First-principles data

| crystal | space group | theory | result |
|---|---|---|---|
| Au2Rb5Te | I4/mcm | r2SCAN | nearest neighbours (Au–Au) 2.83 Å; nearest neighbours (Rb–Au) 3.57 Å; nearest neighbours (Rb–Te) 3.79 Å |
| C6H6As2Cl4N2 | P-1 | r2SCAN+rVV10 | nearest neighbours (C–H) 1.08 Å; nearest neighbours (C–N) 1.34 Å; nearest neighbours (As–N) 1.84 Å; nearest neighbours (As–Cl) 2.22 Å |
| AuGeAs | C2 | r2SCAN | nearest neighbours (As–As) 2.45 Å; nearest neighbours (Ge–As) 2.46 Å; nearest neighbours (Au–Ge) 2.48 Å |
| AgBaF5 | P-1 | r2SCAN | nearest neighbours (Ag–F) 1.91 Å; nearest neighbours (Ba–F) 2.60 Å |
| UCaNa2Te4 | P2/m | r2SCAN+rVV10 | nearest neighbours (U–Te) 3.04 Å; nearest neighbours (Ca–Te) 3.15 Å; nearest neighbours (Na–Te) 3.17 Å |
| Sn4Cu3MgBa2 | P-4m2 | r2SCAN | nearest neighbours (Cu–Sn) 2.69 Å; nearest neighbours (Mg–Sn) 2.82 Å; nearest neighbours (Ba–Sn) 3.54 Å |
| In2Ir5B4 | Cm | r2SCAN | nearest neighbours (Ir–B) 2.07 Å; nearest neighbours (Ir–In) 2.75 Å |
| Ag7SbTe6 | R3 | r2SCAN+rVV10 | nearest neighbours (Ag–Te) 2.79 Å; nearest neighbours (Ag–Ag) 2.82 Å; nearest neighbours (Sb–Te) 3.04 Å |
| AgMo2O2(PO4)(P2O7) | P21/c | r2SCAN+U | nearest neighbours (P–O) 1.50 Å; nearest neighbours (Mo–O) 1.67 Å; nearest neighbours (Ag–O) 2.39 Å |
| PdRhLa2 | Amm2 | r2SCAN | nearest neighbours (La–Rh) 2.88 Å; nearest neighbours (Rh–Pd) 3.00 Å |
| AlPtTeO6 | P4_2nm | r2SCAN | nearest neighbours (Al–O) 1.90 Å; nearest neighbours (Te–O) 2.01 Å; nearest neighbours (Pt–O) 2.02 Å |
| Np2RbCs3Se6 | C2/m | r2SCAN+rVV10 | nearest neighbours (Np–Se) 2.67 Å; nearest neighbours (Rb–Se) 3.31 Å; nearest neighbours (Cs–Se) 3.43 Å |
| Ag4Zr3 | I4/mmm | r2SCAN | nearest neighbours (Ag–Ag) 2.87 Å; nearest neighbours (Zr–Ag) 2.94 Å |
| Mg2Pd13 | P-1 | r2SCAN | nearest neighbours (Mg–Pd) 2.71 Å; nearest neighbours (Pd–Pd) 2.74 Å |
| VSnMgF6 | P-31c | r2SCAN+U | nearest neighbours (Mg–F) 1.99 Å; nearest neighbours (V–F) 2.09 Å; nearest neighbours (Sn–F) 2.42 Å |
| CoNi2Be3 | Cmmm | r2SCAN | nearest neighbours (Co–Be) 2.20 Å; nearest neighbours (Ni–Be) 2.22 Å |